Relaxed structures from a DFT study of these cases:
- a Si vacancy with added H near the interface of HfSiO4 on Si(001)
- a Si vacancy near the interface of HfSiO4 on Si(001)

They can include metastable forms and reference structures, such as a clean host or a free molecule. Learned potentials proposed many of the starting structures, and made any amorphous part.

A periodic cell (H5Hf19O88Si122, charge -3), relaxed in r2SCAN:
234
Lattice="10.8885 0 0 0 10.8885 0 -1.2979 0.0441 32.6726" pbc="T T T"
O 1.203 3.945 0.048
O 3.566 6.821 0.025
O 9.242 1.433 0.119
Si 4.806 5.786 0.433
Si 5.625 10.253 0.436
Si 0.246 5.227 0.463
Si 8.104 2.501 0.638
Si 7.426 8.659 0.624
Si 10.344 0.354 0.687
Si 2.544 7.933 0.725
Si 2.274 2.895 0.752
Si 9.325 4.184 1.736
Si 6.48 1.24 1.769
Si 6.444 6.875 1.782
Si 3.839 9.541 1.84
Si 3.839 4.162 1.904
Si 9.188 9.575 1.883
Si 1.037 1.417 2.042
Si 1.1 6.732 2.061
Si 7.884 5.497 3.086
Si 2.463 0.004 3.231
Si 5.184 2.692 3.151
Si 10.554 8.177 3.226
Si 7.856 0.03 3.286
Si 10.577 2.846 3.293
Si 5.119 8.159 3.26
Si 2.502 5.437 3.389
Si 6.561 4.09 4.503
Si 3.806 1.386 4.589
Si 9.228 1.426 4.618
Si 9.19 6.82 4.575
Si 1.081 9.527 4.581
Si 6.493 9.53 4.618
Si 1.08 4.101 4.695
Si 3.829 6.836 4.693
Si 10.615 0.033 5.941
Si 5.143 0.017 5.97
Si 2.443 2.71 5.999
Si 7.874 2.768 5.967
Si 5.212 5.435 5.95
Si 10.576 5.492 5.973
Si 2.436 8.2 5.997
Si 7.855 8.17 5.974
Si 6.521 1.378 7.311
Si 3.831 4.095 7.31
Si 9.242 4.113 7.345
Si 1.069 6.831 7.325
Si 9.24 9.544 7.293
Si 1.088 1.348 7.365
Si 6.529 6.797 7.363
Si 3.792 9.559 7.371
Si -0.284 2.735 8.702
Si 5.164 2.715 8.676
Si 2.458 5.468 8.658
Si 7.892 5.451 8.736
Si -0.276 8.205 8.662
Si 5.155 8.17 8.72
Si 7.869 10.888 8.673
Si 2.442 0.017 8.766
Si 9.217 1.358 10.045
Si 1.119 4.104 10.038
Si 9.276 6.853 10.04
Si 3.866 1.369 10.099
Si 6.511 4.054 10.063
Si 3.767 6.825 10.081
Si 1.068 9.508 10.092
Si 6.517 9.548 10.088
Si 7.834 2.662 11.441
Si 2.51 2.778 11.408
Si 5.144 5.431 11.391
Si -0.243 5.487 11.377
Si 7.925 8.192 11.418
Si -0.314 10.89 11.405
Si 2.446 8.204 11.486
Si 5.104 10.817 11.509
Si 9.305 4.049 12.65
Si 1.156 1.336 12.656
Si 6.624 6.699 12.674
Si 1.073 6.811 12.824
Si 9.212 9.581 12.842
Si 6.467 1.313 12.872
Si 3.813 4.154 12.859
Si 3.921 9.32 12.956
H 5.861 7.493 13.674
Si -0.157 2.74 13.944
Si 7.932 5.333 14.025
Si 2.484 10.861 14.002
Si 5.142 2.749 14.243
Si 2.528 5.602 14.245
Si -0.308 8.196 14.173
Si 7.811 10.855 14.288
Si 3.987 7.287 15.166
Si 9.305 1.499 15.277
Si 1.095 4.097 15.391
Si 9.065 6.856 15.405
Si 3.665 1.359 15.505
Si 1.127 9.614 15.454
Si 6.554 4.145 15.563
Si 6.463 9.513 15.685
Si -0.51 5.328 16.536
Si 5.554 6.081 16.491
Si -0.15 0.275 16.629
Si 2.787 8.538 16.75
Si 8.323 3.028 16.763
Si 7.304 7.639 16.846
Si 4.951 10.812 16.826
Si 2.028 2.489 16.86
O 9.358 4.236 17.233
O 0.893 1.345 17.443
O 3.844 9.691 17.601
O 0.297 6.185 17.671
H 9.954 10.436 17.656
H 4.995 5.744 17.836
O 5.31 0.911 18.124
O 8.183 2.119 18.098
O 2.168 8.146 18.264
O 2.411 3.025 18.358
O 7.625 7.49 18.49
Hf 0.604 7.201 19.253
Si 4.753 1.041 19.612
O 3.125 0.672 19.663
Hf 3.21 9.419 19.738
O -0.333 0.496 19.836
O 9.916 8.581 19.754
Hf 8.82 1.774 19.917
Hf 1.494 2.105 19.886
O 9.812 5.911 20.013
O -0.146 3.276 20.122
O 4.139 7.765 20.201
O 1.282 9.289 20.243
O 7.516 0.417 20.293
O 5.069 2.471 20.278
O 4.297 5.076 20.265
O 1.905 6.279 20.348
Hf 8.249 7.308 20.311
O 8.305 3.674 20.479
Si -0.224 9.875 20.463
O 5.196 10.561 20.45
Si 9.71 4.416 20.713
Si 3.47 6.386 20.767
Si 4.184 3.641 21.004
O 2.651 3.18 21.066
O 7.588 9.003 21.242
Si 6.614 10.381 21.398
O 7.037 6.245 21.654
O 1.353 0.982 21.891
O -0.607 9.91 22.037
O 9.313 1.683 22.115
O 3.146 9.781 22.054
O 9.968 4.748 22.293
O 3.559 6.546 22.361
O 9.275 7.38 22.375
O 4.85 3.914 22.503
O 6.897 0.563 22.64
O 5.725 9.254 22.581
Si 2.64 0.314 22.689
O 3.809 1.373 22.925
Si 7.986 1.675 23.109
Si 9.639 6.041 23.222
Hf 7.317 8.019 23.154
Hf -0.202 0.417 23.272
Hf 6.52 5.078 23.285
Hf 4.082 8.228 23.255
O 7.256 3.095 23.366
O 5.715 6.976 23.864
O 2.036 8.01 24.01
O 1.833 0.032 24.093
O 8.23 5.864 24.051
Hf 4.594 2.687 24.173
O 0.013 6.18 24.207
O 8.867 1.001 24.348
O 7.824 9.126 24.659
Si 1.316 6.832 24.88
O -0.251 10.033 24.935
O 5.675 1.292 25.009
O 3.958 9.201 25.139
O 5.616 4.401 25.179
O 2.423 5.686 25.221
O 3.025 3.134 25.311
Hf 1.724 9.45 25.687
Hf 8.846 10.322 25.764
Si 2.53 4.397 26.194
O 0.944 7.699 26.198
Si 5.9 1.089 26.571
Si 4.512 9.255 26.664
O 7.435 0.675 26.92
O -1.063 1.187 26.947
O 1.072 4.267 26.928
O 5.642 8.153 27.043
O 5.052 10.716 27.067
Hf 5.705 4.415 27.195
O 1.209 10.648 27.194
O 5.609 2.484 27.299
O 3.585 4.616 27.44
O 8.985 9.186 27.394
O 3.153 9.094 27.51
O 7.628 4.703 27.726
Si 0.204 0.777 27.808
O 1.123 2.016 28.396
O 5.195 6.14 28.639
Si 5.801 7.648 28.602
Hf 8.408 1.088 28.669
Hf 0.6 4.098 28.774
O 9.57 3.2 28.885
Si 8.482 8.889 28.89
O 3.528 0.849 29.049
Si 8.646 4.592 28.979
O -0.925 5.604 29.05
O 7.389 7.677 28.968
O -0.587 0.288 29.17
O 5.246 3.801 29.548
O 7.842 10.258 29.463
Si 2.303 1.696 29.576
O 1.619 5.717 29.631
O 4.915 8.568 29.57
Hf 3.683 5.044 29.698
Hf 3.354 9.778 29.656
O 7.172 2.072 29.768
O -1.082 8.499 29.81
O 2.406 3.309 29.886
O 1.625 8.781 29.925
O 7.721 4.547 30.32
Si 6.547 3.393 30.428
Hf 0.184 7.016 30.417
O 1.569 0.677 30.608
Hf 0.192 10.101 30.746
O 3.858 10.268 31.542
O 3.963 5.394 31.58
O -0.953 6.096 31.717
H 6.561 8.306 31.926
O 6.114 3.185 31.958
O -1.055 10.804 32.029
O 0.386 8.432 32.053
H 1.683 2.243 32.329

A periodic cell (H5Hf19O88Si122, charge -3), relaxed in r2SCAN:
234
Lattice="10.8885 0 0 0 10.8885 0 -1.2979 0.0441 32.6726" pbc="T T T"
O 1.206 3.963 0.048
O 3.578 6.835 0.034
O 9.249 1.454 0.125
Si 4.817 5.799 0.432
Si 5.63 10.268 0.433
Si 0.249 5.246 0.458
Si 8.108 2.52 0.638
Si 7.433 8.676 0.616
Si 10.352 0.372 0.681
Si 2.28 2.914 0.745
Si 2.551 7.946 0.723
Si 9.326 4.209 1.73
Si 6.477 1.264 1.757
Si 6.446 6.899 1.782
Si 3.842 9.557 1.837
Si 3.842 4.18 1.9
Si 9.192 9.595 1.872
Si 1.042 1.439 2.035
Si 1.102 6.752 2.057
Si 5.188 2.714 3.146
Si 7.885 5.519 3.083
Si 2.467 0.025 3.222
Si 10.556 8.2 3.218
Si 7.856 0.054 3.266
Si 10.58 2.872 3.286
Si 5.122 8.18 3.268
Si 2.505 5.459 3.384
Si 6.559 4.118 4.496
Si 3.801 1.417 4.575
Si 9.218 1.455 4.597
Si 9.184 6.851 4.566
Si 1.077 9.557 4.567
Si 6.497 9.566 4.607
Si 1.076 4.134 4.683
Si 3.82 6.862 4.693
Si 10.606 0.066 5.917
Si 5.212 5.464 5.941
Si 5.145 0.055 5.952
Si 2.439 2.742 5.983
Si 7.873 2.799 5.952
Si 10.57 5.523 5.96
Si 2.422 8.231 5.984
Si 7.854 8.206 5.96
Si 1.066 1.391 7.339
Si 6.513 1.422 7.298
Si 3.817 4.129 7.3
Si 9.232 4.147 7.333
Si 6.524 6.84 7.344
Si 1.048 6.873 7.319
Si 3.789 9.597 7.336
Si 9.241 9.586 7.279
Si 7.873 0.049 8.645
Si 2.436 5.505 8.643
Si 2.429 0.053 8.711
Si -0.3 2.771 8.692
Si 5.168 2.783 8.666
Si 7.887 5.498 8.713
Si -0.294 8.242 8.666
Si 5.146 8.215 8.692
Si 3.817 1.438 10.031
Si 9.199 1.406 10.039
Si 1.091 4.153 10.026
Si 3.757 6.859 10.049
Si 9.245 6.895 10.045
Si 6.533 9.583 10.045
Si 6.504 4.135 10.059
Si 1.058 9.57 10.058
Si -0.339 0.021 11.382
Si 5.171 0.08 11.386
Si 7.814 2.732 11.425
Si 2.479 2.818 11.386
Si -0.265 5.532 11.38
Si 5.143 5.519 11.398
Si 2.419 8.228 11.441
Si 7.893 8.227 11.43
Si 1.091 1.401 12.624
Si 9.236 4.14 12.661
Si 3.878 9.557 12.74
Si 3.821 4.172 12.815
Si 1.052 6.863 12.833
Si 6.447 6.912 12.764
Si 9.161 9.658 12.832
Si 6.511 1.349 12.861
Si -0.254 2.765 13.94
Si 2.458 0.071 13.981
Si 7.811 5.442 14.007
Si 5.115 2.745 14.201
Si 2.492 5.562 14.204
Si -0.361 8.247 14.164
Si 5.413 8.511 14.198
Si 7.61 10.719 14.319
Si 9.227 1.395 15.184
Si 1.05 4.099 15.365
Si 9.01 6.881 15.418
Si 3.975 7.027 15.388
Si 1.163 9.617 15.404
Si 3.661 1.382 15.517
Si 6.572 4.069 15.527
Si -0.552 5.325 16.506
Si -0.157 0.263 16.558
Si 8.352 2.944 16.711
Si 5.543 5.846 16.658
Si 1.994 2.494 16.829
Si 2.829 8.58 16.757
Si 5.16 10.828 16.776
H 6.85 8.824 16.94
Si 7.284 7.4 17.022
O 9.344 4.194 17.172
O 0.852 1.353 17.376
O 3.859 9.694 17.594
H 9.974 10.399 17.593
O 0.237 6.171 17.664
H 5.026 5.425 17.986
O 5.288 0.986 18.121
O 8.223 2.082 18.084
O 2.144 8.133 18.213
O 2.376 3.011 18.338
O 7.701 7.153 18.61
Hf 0.618 7.168 19.241
Si 4.767 1.039 19.614
O 3.138 0.663 19.684
Hf 3.236 9.407 19.679
O -0.308 0.464 19.823
O 9.933 8.543 19.767
Hf 8.846 1.747 19.904
Hf 1.524 2.092 19.892
O 9.905 5.87 20.11
O 4.164 7.744 20.123
O -0.121 3.233 20.178
O 1.312 9.26 20.226
O 7.56 0.369 20.286
O 5.092 2.444 20.337
O 4.349 5.056 20.292
O 1.954 6.239 20.29
Hf 8.321 7.23 20.417
O 5.222 10.54 20.427
O 8.337 3.648 20.49
Si -0.194 9.845 20.452
Si 3.507 6.38 20.73
Si 9.743 4.368 20.779
Si 4.208 3.627 21.036
O 2.671 3.176 21.07
O 7.6 8.957 21.263
Si 6.637 10.349 21.382
O 7.069 6.202 21.731
O 1.36 0.965 21.901
O -0.577 9.878 22.028
O 9.321 1.649 22.117
O 3.16 9.762 22.068
O 3.567 6.578 22.322
O 9.951 4.692 22.371
O 4.844 3.908 22.548
O 9.287 7.342 22.468
O 6.901 0.535 22.627
O 5.726 9.228 22.584
Si 2.645 0.29 22.694
O 3.806 1.357 22.945
Si 7.989 1.645 23.104
Hf 7.298 8.001 23.19
Hf -0.197 0.389 23.263
Hf 6.533 5.043 23.343
Si 9.637 5.991 23.304
Hf 4.076 8.223 23.266
O 7.258 3.062 23.377
O 5.703 6.957 23.896
O 2.03 7.986 24.029
O 8.235 5.809 24.137
O 1.832 10.898 24.097
Hf 4.584 2.661 24.193
O 8.866 0.972 24.347
O 0.026 6.128 24.272
O 7.802 9.112 24.695
Si 1.328 6.81 24.915
O -0.251 10.007 24.94
O 5.676 1.271 25.027
O 5.617 4.373 25.213
O 2.454 5.678 25.245
O 3.946 9.2 25.16
O 3.022 3.113 25.338
Hf 1.718 9.44 25.689
Hf 8.849 10.311 25.768
Si 2.54 4.386 26.213
O 0.961 7.684 26.23
Si 5.907 1.073 26.587
Si 4.512 9.247 26.68
O 7.445 0.666 26.931
O -1.055 1.192 26.949
O 1.077 4.271 26.94
O 5.639 8.142 27.055
O 5.065 10.7 27.093
Hf 5.713 4.396 27.22
O 1.222 10.654 27.192
O 5.62 2.465 27.323
O 8.995 9.184 27.406
O 3.59 4.599 27.465
O 3.159 9.088 27.538
O 7.637 4.697 27.739
Si 0.214 0.781 27.804
O 1.132 2.018 28.402
Si 5.806 7.644 28.613
Hf 8.418 1.089 28.672
O 5.201 6.135 28.656
Hf 0.609 4.098 28.785
O 9.582 3.203 28.898
Si 8.486 8.891 28.898
Si 8.657 4.594 28.989
O 7.393 7.679 28.98
O 3.532 0.846 29.059
O -0.915 5.608 29.057
O -0.576 0.288 29.168
O 7.851 10.262 29.473
Si 2.308 1.697 29.584
O 5.256 3.798 29.555
O 1.628 5.72 29.641
O 4.922 8.562 29.588
Hf 3.69 5.043 29.703
Hf 3.36 9.772 29.651
O 7.189 2.075 29.783
O -1.078 8.504 29.818
O 2.413 3.309 29.898
O 1.626 8.781 29.93
O 7.732 4.552 30.331
Si 6.559 3.397 30.433
Hf 0.191 7.025 30.411
O 1.571 0.685 30.62
Hf 0.197 10.109 30.745
O 3.859 10.272 31.545
O 3.976 5.402 31.586
O -0.952 6.115 31.716
H 6.556 8.318 31.916
O 6.116 3.2 31.962
O -1.051 10.82 32.025
O 0.392 8.443 32.057
H 1.69 2.261 32.323

A periodic cell (H5Hf19O88Si122, charge -3), relaxed in r2SCAN:
234
Lattice="10.8885 0 0 0 10.8885 0 -1.2979 0.0441 32.6726" pbc="T T T"
O 1.204 3.947 0.045
O 3.568 6.823 0.023
O 9.242 1.437 0.115
Si 4.806 5.788 0.429
Si 5.623 10.256 0.431
Si 0.245 5.228 0.458
Si 8.102 2.504 0.631
Si 7.425 8.66 0.618
Si 10.344 0.357 0.682
Si 2.275 2.896 0.748
Si 2.542 7.935 0.718
Si 9.322 4.188 1.73
Si 6.478 1.244 1.762
Si 6.443 6.878 1.781
Si 3.837 9.544 1.834
Si 3.84 4.164 1.9
Si 9.188 9.577 1.876
Si 1.036 1.419 2.038
Si 1.099 6.735 2.055
Si 5.187 2.696 3.149
Si 7.884 5.499 3.084
Si 2.463 0.006 3.228
Si 10.553 8.181 3.222
Si 7.855 0.034 3.278
Si 10.576 2.851 3.29
Si 5.116 8.163 3.26
Si 2.502 5.44 3.384
Si 6.56 4.095 4.502
Si 3.807 1.39 4.581
Si 9.224 1.432 4.611
Si 9.189 6.824 4.571
Si 1.078 9.53 4.576
Si 6.491 9.537 4.61
Si 1.078 4.107 4.689
Si 3.825 6.841 4.689
Si 10.612 0.037 5.931
Si 5.214 5.445 5.943
Si 5.144 0.024 5.964
Si 2.444 2.716 5.99
Si 7.873 2.771 5.966
Si 10.578 5.498 5.97
Si 2.429 8.204 5.993
Si 7.854 8.175 5.966
Si 6.519 1.383 7.315
Si 3.831 4.104 7.3
Si 9.24 4.12 7.343
Si 1.063 6.84 7.329
Si 9.243 9.547 7.286
Si 1.085 1.354 7.354
Si 6.53 6.805 7.36
Si 3.795 9.56 7.361
Si 2.441 0.022 8.747
Si -0.284 2.741 8.695
Si 5.175 2.748 8.67
Si 2.463 5.476 8.653
Si 7.894 5.463 8.734
Si -0.295 8.202 8.667
Si 5.154 8.177 8.719
Si 7.87 10.883 8.669
Si 9.211 1.365 10.034
Si 1.114 4.119 10.026
Si 3.859 1.399 10.059
Si 6.497 4.101 10.075
Si 3.785 6.814 10.082
Si 9.24 6.877 10.063
Si 1.062 9.513 10.069
Si 6.532 9.536 10.088
Si 7.836 2.69 11.42
Si 2.51 2.789 11.389
Si -0.254 5.498 11.364
Si -0.318 10.888 11.387
Si 5.111 10.852 11.447
Si 5.205 5.514 11.453
Si 7.825 8.121 11.487
Si 2.451 8.207 11.454
Si 1.151 1.346 12.632
Si 9.277 4.086 12.651
Si 6.461 1.337 12.839
Si 3.834 4.161 12.823
Si 1.081 6.817 12.806
Si 9.208 9.543 12.794
Si 6.37 6.926 12.934
Si 3.953 9.35 12.857
Si -0.17 2.752 13.912
Si 2.499 10.851 13.945
Si 7.851 5.41 13.955
Si 5.15 2.762 14.234
Si 2.522 5.57 14.213
Si -0.305 8.194 14.156
Si 7.865 10.893 14.215
H 5.593 8.964 14.916
Si 3.974 7.164 15.207
Si 9.337 1.494 15.274
Si 1.103 4.072 15.38
Si 9.097 6.809 15.372
Si 1.164 9.594 15.41
Si 3.661 1.347 15.469
Si 6.592 4.146 15.538
Si 6.626 9.617 15.812
Si -0.491 5.301 16.53
Si 5.561 6.032 16.522
Si -0.116 0.242 16.6
Si 8.335 3.018 16.749
Si 2.772 8.466 16.73
Si 2.035 2.466 16.846
Si 7.349 7.561 16.827
Si 4.911 10.829 16.853
O 9.375 4.215 17.237
O 0.903 1.32 17.432
O 3.861 9.652 17.572
H 9.981 10.395 17.621
O 0.301 6.169 17.67
H 5.154 5.729 17.927
O 5.297 0.919 18.131
O 8.182 2.094 18.078
O 2.411 3.007 18.346
O 2.121 8.194 18.269
O 7.649 7.488 18.47
Hf 0.59 7.194 19.247
Si 4.741 1.038 19.624
O 3.117 0.662 19.655
Hf 3.186 9.412 19.725
O -0.337 0.486 19.826
O 9.908 8.579 19.752
Hf 8.816 1.765 19.902
Hf 1.484 2.099 19.874
O 9.8 5.904 20.007
O -0.154 3.269 20.112
O 4.13 7.762 20.172
O 7.515 0.405 20.281
O 5.059 2.467 20.285
O 4.29 5.072 20.262
O 1.901 6.275 20.334
Hf 8.243 7.301 20.306
O 1.273 9.28 20.282
O 5.192 10.56 20.449
O 8.296 3.664 20.461
Si -0.233 9.869 20.468
Si 9.698 4.406 20.702
Si 3.465 6.387 20.753
Si 4.171 3.641 21.004
O 2.639 3.176 21.056
O 7.579 8.995 21.234
Si 6.611 10.377 21.394
O 7.029 6.239 21.644
O 1.346 0.975 21.883
O -0.634 9.915 22.037
O 9.308 1.685 22.105
O 3.149 9.781 22.054
O 9.954 4.739 22.284
O 3.557 6.558 22.345
O 9.269 7.374 22.36
O 4.835 3.916 22.504
O 6.893 0.566 22.628
O 5.724 9.255 22.579
Si 2.634 0.312 22.685
O 3.798 1.377 22.92
Si 7.982 1.679 23.099
Hf 7.313 8.016 23.149
Si 9.631 6.036 23.211
Hf -0.209 0.419 23.267
Hf 6.51 5.076 23.28
Hf 4.078 8.232 23.252
O 7.251 3.098 23.356
O 5.71 6.975 23.859
O 8.223 5.866 24.042
O 2.032 8.01 24.005
O 1.825 0.032 24.088
Hf 4.581 2.687 24.173
O 0.01 6.179 24.19
O 8.861 1.006 24.34
O 7.821 9.126 24.651
Si 1.308 6.832 24.871
O -0.259 10.036 24.931
O 5.664 1.289 25.004
O 3.952 9.206 25.134
O 5.608 4.399 25.174
O 2.414 5.685 25.213
O 3.013 3.133 25.309
Hf 1.717 9.45 25.682
Hf 8.839 10.327 25.758
Si 2.521 4.399 26.19
O 0.931 7.698 26.188
Si 5.892 1.088 26.566
Si 4.505 9.255 26.659
O 7.43 0.682 26.913
O -1.068 1.189 26.94
O 1.063 4.271 26.924
O 5.632 8.148 27.034
O 5.054 10.711 27.067
Hf 5.697 4.415 27.191
O 1.203 10.649 27.188
O 5.596 2.483 27.292
O 3.577 4.619 27.434
O 8.978 9.191 27.387
O 3.144 9.095 27.502
O 7.621 4.701 27.718
Si 0.199 0.779 27.801
O 1.118 2.018 28.39
O 5.19 6.139 28.635
Si 5.795 7.648 28.594
Hf 8.403 1.09 28.663
Hf 0.593 4.099 28.771
O 9.563 3.201 28.88
Si 8.476 8.892 28.883
O 3.524 0.851 29.041
Si 8.639 4.593 28.971
O -0.932 5.605 29.041
O 7.383 7.679 28.959
O -0.592 0.29 29.164
O 5.239 3.801 29.541
O 7.836 10.261 29.456
Si 2.299 1.698 29.568
O 1.612 5.718 29.626
O 4.909 8.569 29.56
Hf 3.677 5.046 29.695
Hf 3.349 9.781 29.652
O 7.166 2.074 29.761
O -1.088 8.502 29.803
O 2.401 3.311 29.88
O 1.62 8.782 29.918
O 7.713 4.55 30.312
Si 6.541 3.395 30.422
Hf 0.177 7.018 30.41
O 1.567 0.676 30.6
Hf 0.188 10.103 30.739
O 3.856 10.269 31.536
O 3.962 5.396 31.575
O -0.955 6.095 31.709
H 6.554 8.308 31.918
O 6.111 3.187 31.952
O 0.384 8.431 32.045
O -1.056 10.807 32.023
H 1.683 2.242 32.324

A periodic cell (H5Hf19O88Si122, charge -2, net moment 1 μB), relaxed in r2SCAN:
234
Lattice="10.8885 0 0 0 10.8885 0 -1.2979 0.0441 32.6726" pbc="T T T"
O 9.261 1.426 0.131
O 1.226 3.937 0.054
O 3.601 6.812 0.055
Si 4.836 5.771 0.432
Si 5.643 10.243 0.435
Si 0.266 5.218 0.457
Si 8.121 2.496 0.635
Si 7.45 8.648 0.616
Si 10.363 0.344 0.688
Si 2.299 2.884 0.745
Si 2.562 7.921 0.72
Si 9.345 4.176 1.732
Si 6.497 1.233 1.764
Si 6.469 6.868 1.782
Si 3.858 9.527 1.841
Si 3.862 4.149 1.903
Si 9.206 9.565 1.881
Si 1.061 1.408 2.037
Si 1.12 6.722 2.059
Si 7.905 5.486 3.087
Si 5.209 2.682 3.152
Si 10.576 8.169 3.224
Si 2.486 10.881 3.226
Si 7.872 0.02 3.281
Si 10.6 2.839 3.288
Si 5.141 8.145 3.268
Si 2.522 5.425 3.388
Si 6.583 4.083 4.5
Si 3.826 1.378 4.578
Si 9.245 1.42 4.604
Si 9.208 6.812 4.568
Si 1.103 9.52 4.571
Si 6.514 9.521 4.616
Si 1.098 4.094 4.688
Si 3.844 6.826 4.693
Si 10.636 0.027 5.922
Si 5.238 5.427 5.944
Si 5.164 0.011 5.961
Si 2.463 2.702 5.987
Si 7.898 2.765 5.958
Si 10.593 5.483 5.965
Si 2.448 8.192 5.99
Si 7.878 8.162 5.967
Si 6.541 1.379 7.296
Si 3.845 4.087 7.3
Si 9.257 4.11 7.345
Si 1.076 6.829 7.322
Si 9.272 9.543 7.279
Si 1.098 1.347 7.35
Si 6.551 6.793 7.358
Si 3.809 9.553 7.357
Si 2.467 5.459 8.642
Si 7.91 10.898 8.641
Si -0.265 2.733 8.697
Si 5.194 2.731 8.662
Si 7.91 5.45 8.738
Si -0.271 8.195 8.668
Si 5.176 8.171 8.707
Si 2.45 10.895 8.741
Si 3.86 1.389 10.046
Si 9.239 1.361 10.042
Si 1.13 4.108 10.031
Si 6.575 9.55 10.039
Si 6.52 4.071 10.069
Si 3.789 6.801 10.051
Si 9.273 6.857 10.059
Si 1.081 9.503 10.078
Si 7.864 2.688 11.433
Si 2.523 2.773 11.395
Si -0.226 5.492 11.381
Si 5.192 5.482 11.411
Si 7.883 8.166 11.442
Si -0.301 10.875 11.4
Si 5.192 10.887 11.403
Si 2.486 8.189 11.454
Si 1.168 1.331 12.642
Si 9.263 4.12 12.667
Si 3.859 4.133 12.826
Si 1.105 6.817 12.827
Si 6.379 6.955 12.785
Si 4.047 9.379 12.769
Si 9.218 9.557 12.826
Si 6.51 1.326 12.86
Si -0.202 2.726 13.922
Si 7.818 5.473 13.979
Si 2.588 10.844 13.956
Si 5.171 2.74 14.235
Si 2.47 5.458 14.221
Si -0.296 8.183 14.171
Si 7.821 10.829 14.278
H 4.346 7.775 14.543
Si 9.333 1.436 15.283
Si 1.052 4.025 15.403
Si 9.067 6.846 15.41
Si 1.213 9.591 15.38
Si 3.707 1.345 15.504
Si 6.63 4.102 15.528
Si 3.827 6.844 15.596
Si 6.461 9.489 15.68
Si -0.512 5.313 16.545
Si -0.083 0.209 16.595
Si 5.673 5.91 16.677
Si 8.369 2.98 16.756
Si 2.771 8.55 16.826
Si 4.974 10.788 16.842
Si 2.044 2.447 16.863
Si 7.31 7.637 16.86
O 9.371 4.209 17.241
O 0.928 1.287 17.417
O 3.855 9.666 17.613
H 10.056 10.317 17.611
O 0.304 6.184 17.664
O 5.308 0.891 18.14
O 8.194 2.086 18.093
H 5.274 5.518 18.055
O 2.064 8.232 18.291
O 2.395 3.006 18.356
O 7.621 7.515 18.503
Hf 0.561 7.186 19.276
Si 4.748 1.033 19.627
O 3.116 0.671 19.67
O -0.344 0.482 19.838
O 9.897 8.581 19.772
Hf 3.175 9.431 19.808
Hf 8.809 1.759 19.928
Hf 1.487 2.108 19.913
O 9.792 5.905 20.012
O -0.153 3.274 20.129
O 4.12 7.756 20.141
O 7.498 0.412 20.306
O 5.059 2.468 20.283
O 4.289 5.071 20.266
O 1.9 6.273 20.327
Hf 8.228 7.31 20.332
O 1.258 9.267 20.331
O 8.292 3.664 20.472
Si -0.246 9.869 20.494
O 5.179 10.559 20.476
Si 9.692 4.407 20.716
Si 3.465 6.389 20.749
Si 4.181 3.641 21.015
O 2.644 3.184 21.077
O 7.573 9.001 21.262
Si 6.601 10.379 21.42
O 7.021 6.242 21.662
O 1.347 0.975 21.897
O 9.304 1.688 22.121
O 3.146 9.779 22.066
O -0.652 9.924 22.06
O 9.949 4.746 22.294
O 3.559 6.572 22.337
O 9.267 7.377 22.375
O 4.842 3.916 22.512
O 5.714 9.251 22.602
Si 2.634 0.313 22.703
O 6.889 0.563 22.656
O 3.803 1.373 22.929
Si 7.981 1.676 23.119
Si 9.631 6.04 23.227
Hf 7.312 8.016 23.174
Hf -0.211 0.422 23.29
Hf 6.513 5.072 23.298
Hf 4.084 8.22 23.287
O 7.251 3.097 23.375
O 5.704 6.972 23.883
O 2.034 8.006 24.02
O 8.222 5.873 24.057
O 1.827 10.918 24.102
Hf 4.59 2.682 24.184
O 0.009 6.179 24.206
O 8.864 1.006 24.358
O 7.816 9.128 24.672
Si 1.311 6.826 24.887
O -0.256 10.034 24.948
O 5.667 1.286 25.021
O 5.611 4.397 25.184
O 2.42 5.68 25.222
O 3.947 9.206 25.159
O 3.023 3.128 25.319
Hf 1.716 9.445 25.698
Hf 8.84 10.325 25.776
Si 2.528 4.394 26.199
O 0.939 7.692 26.206
Si 5.896 1.087 26.582
Si 4.51 9.255 26.68
O 7.434 0.678 26.929
O 1.07 4.264 26.932
O -1.062 1.184 26.955
O 5.639 8.15 27.052
O 5.056 10.712 27.085
Hf 5.707 4.414 27.2
O 1.208 10.639 27.209
O 5.606 2.484 27.307
O 3.583 4.614 27.446
O 8.983 9.188 27.403
O 3.153 9.09 27.53
O 7.63 4.7 27.729
Si 0.204 0.774 27.815
O 1.127 2.011 28.401
O 5.197 6.134 28.644
Si 5.802 7.644 28.609
Hf 8.408 1.086 28.677
Hf 0.602 4.091 28.778
O 9.572 3.2 28.891
Si 8.479 8.889 28.897
Si 8.647 4.591 28.981
O 7.389 7.675 28.977
O 3.536 0.844 29.056
O -0.923 5.605 29.051
O -0.586 0.289 29.18
O 7.842 10.258 29.474
Si 2.309 1.691 29.578
O 5.247 3.795 29.555
O 1.621 5.712 29.636
O 4.916 8.56 29.582
Hf 3.686 5.039 29.695
Hf 3.356 9.771 29.656
O 7.177 2.071 29.781
O -1.082 8.498 29.815
O 2.409 3.304 29.891
O 1.625 8.77 29.924
O 7.723 4.549 30.323
Si 6.551 3.394 30.432
Hf 0.182 7.01 30.401
O 1.577 0.666 30.61
Hf 0.201 10.093 30.74
O 3.982 5.384 31.581
O 3.865 10.259 31.55
O -0.943 6.087 31.716
H 6.58 8.294 31.918
O 6.125 3.186 31.966
O -1.038 10.785 32.037
O 0.406 8.416 32.053
H 1.71 2.231 32.325
